- reaction Ir(hfac)(CO)2* → Ir(CO)2* + hfac* on Ir(111) precovered with 7.4 Si per nm², 1.61 nm² cell, hfac: hexafluoroacetylacetonate: optB88-vdW//rev-vdW-DF2 (remark: the same calculation in rev-vdW-DF2 missed its lab check on clean surfaces' barriers; the surface itself rearranges; only an estimate, as no saddle converged) barrier height from the adsorbed reactant to the transition state 1.60 eV
- the reaction Rh(EtCp)(CO)2* → Rh(CO)2* + (EtCp)* on Rh(111) precovered with 7.6 CO per nm², 1.57 nm² cell: optB88-vdW//rev-vdW-DF2 (remark: the same calculation in rev-vdW-DF2 missed its lab check on clean surfaces' barriers; only an estimate, as no saddle converged) barrier height from the adsorbed reactant to the transition state 2.84 eV, coverage-induced shift of the transition-state energy from its clean-surface value, both relative to the gas phase 2.83 eV
- reaction Ru(CH3)Cp(CO)2* → Ru(cyclo[CCHCHCHCH])(CH3)(CO)2* + H* on Ru(0001) precovered with 10.1 H per nm², slab cell with a surface area of 1.59 nm²: rev-vdW-DF2 (remark: this method missed its lab check on clean surfaces' barriers; the search may have missed a lower arrangement of the layer) barrier height from the adsorbed reactant to the transition state 0.44 eV, saddle-point energy with respect to the gaseous reactant -2.06 eV, coverage-induced shift of the transition-state energy from its clean-surface value, both relative to the gas phase 0.58 eV
- the reaction SiH2Br2* → SiH2Br* + Br* on Mo(111): RPBE//rev-vdW-DF2 (remark: it probably has a faster way to split; the saddle is mainly another motion than the bond's breaking; further bonds break past the saddle) barrier height from the adsorbed reactant to the transition state 0.05 eV, saddle-point energy with respect to the gaseous reactant 0.10 eV
- step CHNH2* → NH2* + CH* on the θ phase of CuAl2, (101) facet, Al/Cu-terminated: optB88-vdW//rev-vdW-DF2 (remark: the same calculation in rev-vdW-DF2 missed its lab check) barrier height from the adsorbed reactant to the transition state 1.05 eV